Formula & Symmetry & Case & Theory & Remark & Slope of the formation energy with tensile biaxial strain in the (001) plane (charge -2, Fermi level at the valence band top) [meV/%] & Slope of the formation energy with tensile strain under uniaxial stress along [100] (charge -2, Fermi level at the valence band top) [meV/%] \\
\hline
monoclinic HfO2 & P21/c & In on Hf's site next to Ti on Hf's site, in its lowest form at each charge & DD-r2SCAN & the pair may not be bound; the supercell may bias an open shell's anisotropy; not checked against measurements & -56 & -95 \\